Computed values

We ran r2SCAN on MnFeCo3Si (P3m1) and found that its B0 is 226 GPa.
We ran r2SCAN on Y3Al (Pm-3m) and found that its largest atomic magnetic moment is 0.33 μ_B, its magnetic polarization J is 0.15 T, its magnitude of the spin polarisation P at the Fermi energy is 35 % and its energy gain of the FM state over the most stable alternative spin configuration is 5 meV per magnetic atom.
We ran r2SCAN on Co8Se3S13 (P1) and found that its calculated VBM–CBM gap is 0.00 eV.
We ran r2SCAN on Ca2ZnGeO5 (Pnma) and found that its net magnetic moment μ is 0.00 μ_B/atom.
When SiNH (R3m) is calculated with r2SCAN+rVV10, the crystal density is 2.15 g/cc, the E_hull (compound itself excluded from the hull) is 130 meV atom⁻¹ and the atomisation energy per atom is 4.64 eV per atom.
When La15CuO24 (I4/m) is calculated with HSEsol, the calculated VBM–CBM gap is 2.65 eV.
We ran HSE06 on HgGaO2 (P-1) and found that its calculated VBM–CBM gap is 0.31 eV.
When Zn23In2O26 (Amm2) is calculated with r2SCAN, the net magnetic moment μ is 0.00 μ_B/atom.
We ran HSE06 on BaZn3Se4 (P3_121) and found that its calculated min. direct gap is 2.35 eV and its calculated fundamental gap including spin–orbit effects is 2.23 eV.
When Mg6Hf9N16 (P2) is calculated with HSE06, the calculated min. direct gap is 1.58 eV, the crystal density is 9.15 g/cc and the E_hull (compound itself excluded from the hull) is 32 meV atom⁻¹.
When TiRu3Ga3 (Cmcm) is calculated with r2SCAN, the E_form is -0.55 eV per atom.
When MoO(PO4) (Cc) is calculated with r2SCAN+U, the G-modulus is 45 GPa and the modulus of elasticity in tension is 111 GPa.